{"compound": "TS of the protolysis TaF5(g) + HBr(g) → TaBrF4(g) + HF(g)", "system": "singlet-state reaction", "method": "ωB97X-D3(BJ)", "length of the breaking Ta–F bond [Å]": 2.06, "Ta-F Mayer bond order (breaking bond)": 0.58, "length of the breaking H–Br bond [Å]": 1.64, "H-Br Mayer bond order (breaking bond)": 0.57, "Ta-Br distance (forming bond) [Å]": 2.72, "Mayer's bond order for the nascent tantalum-bromine bond": 0.54}
{"compound": "otherwise H-covered Si(111)", "system": "band of the wag of BH2 bonded to Si (one mode per cell) at the reacting site after the step BH3(g) → BH2* + H* (at two neighbouring top atoms (bare Si and bare Si)), 1.2 nm² cell", "method": "r2SCAN+rVV10", "remark": "not checked against measurements; the product may have lower forms", "I_IR per cell (E ⊥ surface) [km/mol]": 3.3}
{"compound": "thermal ALD of ZrSi2 on Si-terminated ZrSi2(021) (setting with c < a < b) by sequential exposure to ZrF4, SiCl4 and finally H2", "system": "doses: 10 Pa for 2 s then 100 Pa for 10 s then 100 Pa for 10 s, with 5 s purges", "method": "a mean-field microkinetic model on optB88-vdW//rev-vdW-DF2 (worse than guessing on published processes)", "remark": "this model missed its lab check; some by-products' volatility is assumed; no growth of ZrSi2; that may be false, as this functional puts deposition too far uphill", "net areal density of Si atoms added per cycle at 400 °C [atoms/nm²]": -0.15, "net areal density of Zr atoms added per cycle at 400 °C [atoms/nm²]": -0.076}
{"compound": "β-Si3N4(0001) surface with 6.0 F and 6.0 NH per nm²", "system": "C atom (in C4H10Al; bonded to 2 H, C and Al; one of 2 alike) of reacted AlEt3 (split into C4H10AlF (with F from the slab, on F) and C2H5 (on Si)), 0.67 nm⁻² coverage", "method": "PBEsol ΔSCF on r2SCAN+rVV10 geometries", "remark": "not checked against measurements; other products may be lower", "C 1s BE shift from C bound to 2 H, C and Al in gas-phase TEAl [eV]": -0.80}
{"compound": "CH3CH2OH adsorbed on Mo(110) precovered with 1.7 PhEt per nm²", "system": "1.75 nm² cell, PhEt: ethylbenzene", "method": "RPBE//rev-vdW-DF2", "remark": "the same calculation in rev-vdW-DF2 missed its lab check on clean surfaces; the search may have missed a lower arrangement of the layer", "energy of adsorption (negative = exothermic) [eV]": 0.15}
{"compound": "In-Ga-Zn oxide (amorphous, 2:1:1 metal atomic ratio)", "system": "Zn atom (bonded to 4 O; 3.74 Å from the defect) at an O vacancy with one H 3.1 Å away (charge -1; as H on metal; the missing O was bonded to 1 Ga and 2 Zn; the metals nearest to the vacant site are Zn at 1.6 Å, Ga at 1.6 Å, Zn at 2.2 Å, Zn at 2.6 Å and In at 3.3 Å)", "method": "HSE06 on r2SCAN geometries", "remark": "such values missed their lab check; a learned potential made the glass; the structure isn't a minimum in HSE06; it may ionize in a larger cell; metals trap two of the electrons, and in HSE06 such forms are almost never as stable as charge +1", "⁶⁷Zn C_Q [MHz]": 21.5}
{"compound": "octafluorocyclobutane adsorbed on chlorinated rutile TiO2(110), with 2.6 terminal Cl and 2.6 bridging Cl per nm²", "system": "molecular adsorption, coverage 0.87 nm⁻²", "method": "rev-vdW-DF2//r2SCAN+rVV10", "remark": "not checked against measurements; depends on the slab's thickness", "adsorption energy, defined as E(adsorbate/surface) − E(surface) − E(free adsorbate) [eV]": -0.46}
{"compound": "WO2(OH)-OWO2OH + HF2⁻ + NH4⁺ reaction (aqueous, W-O cleavage, WO3 cluster model)", "system": "explicit solvation by 3 extra waters, 1 molar etchant in preassociated form, bond from metal to entering group formed first", "method": "LC-ωPBE-D3(BJ)/SMD//B3LYP-D4", "remark": "this method missed its lab check; includes the metal's uptake of water; the metal may hold too few waters; forms with a further bridge, which can be much lower, were left out", "Gibbs energy change at 25 °C from the separated reactants to the first intermediate (bond uncleaved, metal bearing a new group other than water) [kJ mol⁻¹]": -76.1, "free energy of the second transition state (W–F bond formation and hydrogen transfer) with respect to the isolated reactants at 25 °C [kJ mol⁻¹]": -51.4, "ΔG of the second intermediate vs. separated reactants (bond intact, new ligand other than H2O on the metal, 25 °C) [kJ mol⁻¹]": -105.7, "product-complex free energy at 25 °C, referenced to the free reactants [kJ mol⁻¹]": -72.7}
{"compound": "rutile germania", "system": "Cr-on-Ge substitution, charge +1, spin 1/2, about D2h symmetry, nucleus: O with 3 Ge at 1.87 to 1.92 Å, 3.34 Å from the atom with the most spin, mean of 4 alike", "method": "r2SCAN on HSE06 geometries", "oxygen-17 quadrupole coupling constant (QCC) [MHz]": 7.78, "net unpaired spin inside the atomic Voronoi polyhedron [electrons]": -0.003}
{"compound": "lone gallium atom on a free-standing one-layer 1H-WS2 membrane with a top-side S vacancy dimer", "method": "RPBE on r2SCAN+rVV10 geometries", "remark": "not checked against measurements", "activation energy for passing through the sheet from above, starting from the landing site [eV]": 4.39, "ΔE‡ for upward passage through the sheet, relative to the landing site on the lower face [eV]": 4.11}
{"compound": "aqueous-phase Si-Si bond-breaking reaction of HF with Si(OH)3-Si(SiH3)(GeH3)2 (a model compound for SiGe)", "system": "extra explicit waters: 3, etchant: 1 M, mechanism: associative", "method": "ωB97M-V/SMD//B3LYP-D4", "remark": "this method missed its lab check", "product complex (PC) electronic energy relative to infinitely separated reactants [kJ mol⁻¹]": -159.8}
{"compound": "pristine Al(111)", "system": "band of the skeletal bend at C bonded to Al and O (mixed with the skeletal bend at Al bonded to 9 Al and C; one mode per cell) at the reacting site after the step Ru(dmbd)(CO)3 → Ru(dmbd)(CO)2* + CO* (dmbd = 2,3-dimethylbutadiene), cell covering 1.1 square nanometres", "method": "r2SCAN+rVV10", "remark": "not checked against measurements; the product may have lower forms", "I_IR per cell (E ⊥ surface) [km/mol]": 0.1}
{"compound": "Bi interface diffusion at the Cu(111) ∥ Ru(0001) CSL interface", "system": "commensurate 13:12 supercell, rotated 16.1°, with Ru strained -2.7%/-2.7%", "method": "r2SCAN meta-GGA", "remark": "this method missed its lab check; an idealized interface", "segregation energy relative to the most stable site in bulk Cu (negative = favourable) [eV]": -0.49}
{"compound": "HCOOH* dissociating to COOH* + H* on Ru(0001) at 1.3 chd/nm²", "system": "1.59 nm² cell, chd: 1,3-cyclohexadiene", "method": "harmonic transition-state theory on RPBE//rev-vdW-DF2", "remark": "the search may have missed a lower arrangement of the layer", "log10(k_f/s⁻¹) at 200 °C": 8.9, "log10(k_f/s⁻¹) at 300 °C": 9.5, "log10(k_f/s⁻¹) at 400 °C": 10.0, "log₁₀(k_−1/s⁻¹), reverse step, per site with θ = 1 for each reacting adsorbate, T = 300 °C": 4.3}
{"compound": "baddeleyite (zirconium dioxide)", "system": "interstitial O paired with a Cl-on-O substitution, charge -2, spin 1/2, on the O site with 3 Zr at a mean 2.09 Å, about C1 symmetry, nucleus: Zr with 7 O at 2.06 to 2.28 Å, 3.15 Å from the atom with the most spin", "method": "r2SCAN on HSE06 geometries", "net unpaired spin inside the atomic Voronoi polyhedron [electrons]": 0.153}
{"compound": "GB self-diffusion in fcc-Au along the Σ9(114)[1-10] STGB", "method": "r2SCAN meta-GGA", "remark": "this method missed its lab check", "total activation energy for diffusion along [1-10] [eV]": 0.60, "total activation energy for diffusion along [22-1] [eV]": 0.76}
{"compound": "vitreous As2Se3", "system": "one NH3 molecule, at the migration bottleneck of one glass model, centred 2.09 Å from the nearest atom before gas insertion, tightest contact 2.48 Å from guest N to host As", "method": "r2SCAN on r2SCAN+rVV10 geometries", "remark": "not checked against measurements; a learned potential made the glass; a lower path may be missing; counted from a lower form of the glass", "energy barrier for diffusion along the easiest path through the glass (highest point minus lowest-energy site) [eV]": 0.73}
{"compound": "the sublimation 1/2 Ti2(C7H12N3)4(NtBu)2(s) → TiC18H33N7(g) (C7H12N3 has SMILES C1CN=C2[N-]CCCN2C1)", "system": "molecular crystal, space group Pbca, 4 formula units per primitive cell", "method": "PBE0-D4//rev-vdW-DF2", "remark": "the same calculation in rev-vdW-DF2 missed its lab check on differences between like compounds", "electronic energy change on sublimation (no vibrational terms) [kJ mol⁻¹]": 177.7, "heat of sublimation at 298 K (approximated as static energy − 2RT) [kJ mol⁻¹]": 172.7}
{"compound": "(10-10) surface of fluorinated wurtzite-type ZnO, 11.9 F atoms/nm²", "system": "ligand transfer F* + PCl3 → Cl* + PFCl2, which hands Cl to a top Zn atom (originally bonded to 4 F and 1 O), simulation cell with a 1.34 nm² cross-section parallel to the surface", "method": "HSE06-D3(BJ)//r2SCAN+rVV10", "remark": "r2SCAN+rVV10 missed its lab check on barriers; a higher saddle may lie on the way; the barrier may be largely the molecule's release from another site; the surface is metastable, as it has a lower form", "energy barrier from the adsorbed state [eV]": 0.56, "transition-state energy vs. reactants at infinite separation [eV]": -0.05, "backward barrier from the adsorbed product state [eV]": 0.57}
{"compound": "CF3C(O)CHC(CF)O on the θ-CuAl2(101) surface terminated by Al and Cu", "method": "rev-vdW-DF2", "minimum adsorbate–surface O–Al distance [Å]": 1.80, "minimum adsorbate–surface C–Al distance [Å]": 2.02, "minimum adsorbate–surface C–Cu distance [Å]": 2.22, "maximum O-C bond length within the adsorbate [Å]": 1.38, "longest C-C bond length in the adsorbate [Å]": 1.52, "maximum C-F bond length within the adsorbate [Å]": 1.39}
{"compound": "the reaction Ni(CH3CH(CH2)CH3)Cl* → NiCl* + CH3CH(CH2)CH3* on Al-terminated NiAl(100)", "method": "rev-vdW-DF2", "remark": "this method puts whole depositions too far uphill", "ΔE_rxn (species adsorbed separately) [eV]": -0.21}
{"compound": "SiGe (F-43m) with Mn on 3.12% of the Ge sites (7.3×10²⁰ cm⁻³)", "system": "ordered alloy, periodic array of neutral dopants, at the undoped r2SCAN lattice, no spin-orbit coupling", "method": "LAK on r2SCAN geometries", "remark": "not checked against measurements; its carriers are neither clearly free nor bound", "mag. moment/dopant [Bohr magnetons]": 3, "magnetisation projected onto the Mn atom [Bohr magnetons]": 3.57, "magnetic moment on the nearest neighbors of Mn [Bohr magnetons]": -0.35}
{"compound": "gaseous Ti(C12H21Si)2 (C12H21Si has SMILES Cc1c(C)c([Si](C)(C)C)[c-](C)c1C)", "system": "from the crystal with space group Cmce, 2 formula units per primitive cell", "method": "rev-vdW-DF2", "dipole moment magnitude [D]": 0.50, "Ti-C bond length (avg.) [Å]": 2.330}
{"compound": "monoclinic hafnia", "space_group": "P21/c", "system": "S-on-O substitution, charge +2, at a 3-fold site of O, C1 symmetry, atom: the defect's S, with 1 O and 3 Hf as neighbours", "method": "r2SCAN meta-GGA", "single-atom spring constant k_max along the stiffest direction with all other atoms clamped [eV/Å²]": 25.6, "on-site force constant along the intermediate principal axis (all other atoms fixed) [eV/Å²]": 15.2, "self-force constant along the softest principal axis with the rest of the lattice frozen [eV/Å²]": 9.40}
{"compound": "amorphous Ga-Zn oxide (Ga:Zn = 1:5)", "system": "Zn atom (bonded to 4 O; 3.26 Å from the defect) at interstitial H (charge -1; as a hydroxyl; nearest metals Ga at 2.4 Å, Zn at 2.4 Å, Zn at 2.8 Å, Zn at 3.0 Å and Zn at 3.1 Å)", "method": "r2SCAN meta-GGA", "remark": "not checked against measurements; a learned potential made the glass; metals trap two of the electrons, and in HSE06 such forms are almost never as stable as charge +1; includes a lasting rearrangement of the glass; without the cell's charged background, about 0.2 eV higher per unit of positive charge; with the core hole its sign may differ", "Zn 1s binding energy shift in the initial-state approximation, relative to the Zn mean in the pristine film [eV]": 0.01, "Zn 1s BE shift (initial state only, same atom, defective minus pristine) [eV]": 0.03}
{"compound": "boron nitride", "space_group": "F-43m", "system": "O-on-N substitution paired with a C-on-B substitution, charge +1, spin 1/2, about C3v symmetry, nucleus: B with 4 N at 1.56 Å, 4.84 Å from the atom with the most spin, mean of 3 alike", "method": "HSE06 hybrid DFT", "remark": "in a test radical the isotropic part was over 25% off the all-electron value", "¹¹B isotropic HFCC [MHz]": 1.10, "¹¹B anisotropic hyperfine constant b (A∥ = a + 2b) [MHz]": 0.26}
{"compound": "a-SiO2 with OH coverage of 4.1 nm⁻²", "system": "surface O atom (bonded to Si, and to Sb of the adsorbate; 0.4 Å below the adsorbate-free surface's top heavy atom; one of 2 alike) beside the adsorbed product of the step O-H* + O-SbCl2* → (O)2SbCl* + HCl (earlier: SbCl3 binds at O-H and loses Cl as HCl), 0.69 nm⁻² coverage", "method": "r2SCAN ΔSCF on r2SCAN+rVV10 geometries", "remark": "its lab check passed, but had no case like this; one small patch, and a learned potential made the glass; the surface is metastable, as it has a lower form; the product may have lower forms", "initial-state contribution to the substrate-referenced oxygen 1s binding-energy shift [eV]": -0.29}
{"compound": "A-lanthana", "system": "Y-on-La substitution paired with a Si-on-La substitution, charge 0, spin 1/2, about Cs symmetry, nucleus: Si with 4 O at 1.64 to 1.68 Å, 1 Y at 3.19 Å and 2 La at 3.24 Å, part of the defect, 3.19 Å from the atom with the most spin", "method": "HSE06 hybrid DFT", "remark": "this charge is never the stable one; the isotropic part lacks core polarization", "Si-29 contact hyperfine constant [MHz]": -16.9, "anisotropic ²⁹Si hyperfine constant b (A∥ = a + 2b) [MHz]": -0.37}
{"compound": "commensurately strained Al0.25Ga0.75N on (0001) GaN", "system": "Al atom (bonded to 3 N at 1.81 Å; 2.4 Å from the defect's centre; 6.0 Å into the Al0.25Ga0.75N from the interface at the N face (000-1) of GaN) at an N vacancy (charge +3; 6.1 Å into the Al0.25Ga0.75N from the interface at the Ga face (0001) of GaN) in a stack", "method": "PBEsol ΔSCF on HSE06 geometries", "remark": "atoms' shifts narrowly missed their lab check; one small model of the interface; the alloy is an ordered stand-in; a final state kept from drawing electrons into an empty level; the frozen core made Al's shifts 12% off in test molecules", "ΔBE (Al 2p, same atom, with defect minus without) [eV]": 1.61, "initial-state contribution to the Al 2p core-level shift relative to the same atom without the defect [eV]": 1.70, "final-state component of the Al 2p CLS vs. the same atom in the defect-free cell [eV]": -0.09}
{"compound": "amorphous InGaZnO4 slab, bare before 3.4 HF per nm² were added", "system": "recoil ejection of F from the surface, F knocked outward at 0° to the surface normal, starting 0.90 Å below the highest atom, 1 F-In bond to the substrate, 1.16 nm² supercell at 0 K", "method": "r2SCAN molecular dynamics", "remark": "not checked against measurements; the fragment may still share charge with the slab where its flight was stopped; a weaker kick sends it skimming sideways, and might free it in the end; a learned potential made the glass; from the kinematics of one elastic head-on hit from behind, so not a sputtering threshold", "minimum incident He ion energy to reach the recoil threshold [eV]": 10.9, "minimum incident Ne ion energy to reach the recoil threshold [eV]": 6.28, "minimum incident Ar ion energy to reach the recoil threshold [eV]": 7.18, "minimum incident Kr ion energy to reach the recoil threshold [eV]": 10.4, "minimum incident Xe ion energy to reach the recoil threshold [eV]": 14.2, "min. e-beam energy for threshold recoil [keV]": 51.7}
{"compound": "In-Ga-Zn oxide (amorphous, 2:1:3 metal atomic ratio)", "system": "H atom (neighbours In at 1.95 Å (which has 5 O), In at 1.99 Å (5 O); nearest O at 2.78 and 2.80 Å) at an O vacancy holding two H (charge +2; as one H on metal and a hydroxyl; the missing O was bonded to 2 In and 2 Zn; nearest metals In at 2.1 Å, In at 2.2 Å, Zn at 2.6 Å, Zn at 3.1 Å and Zn at 3.2 Å)", "method": "LAK on r2SCAN geometries", "remark": "such values missed their lab check, which had only other elements; a learned potential made the glass; the sign means little, as η is near 1", "NQCC C_Q for ²H [MHz]": -0.029, "asymmetry η_Q of the quadrupole coupling tensor": 0.93}
{"compound": "GeO2 film on the Ge(110) substrate", "system": "Ge atom (bonded to 3 Ge at 2.48 to 2.50 Å; 0.0 Å from the defect's centre; 0.5 Å into the Ge from the interface) at a Ge dangling bond (backed by three Ge) (charge -1; 0.5 Å into the Ge from the interface) in a stack", "method": "HSE06 ΔSCF", "remark": "atoms' shifts narrowly missed their lab check; one small model of the interface", "ΔBE (Ge 2p, same atom, with defect minus without) [eV]": -1.03}